Calculated properties

Crystal	Space group	Theory	Remark	Energy of formation [eV per atom]
TiS$_3$	P2$_1$/m, No. 11	MACE-MPA-0+D3(BJ) (machine-learned potential)	doubtful	-1.14
In$_2$AlNP$_2$	P3m1, No. 156	r2SCAN	-	-0.29
ordered In$_{0.5}$Ga$_{0.5}$Te	R$\bar{3}$m, No. 166	LDA	-	-0.25
Cd$_2$Zn$_4$Se$_3$Te$_3$	P3m1, No. 156	PBE+D3(BJ)	doubtful: it includes the strain energy of another functional's geometry	-0.45
MnFeGe$_4$	I422, No. 97	PBE	-	-0.06
GaB$_5$Sb$_3$As$_3$	Cm, No. 8	r2SCAN	-	0.21
YGaSc$_2$Al$_2$N$_6$	C2, No. 5	PBE	-	-1.19
ZrFe$_6$Si$_3$Ge$_3$	P3m1, No. 156	PBEsol	not the ground state	-0.46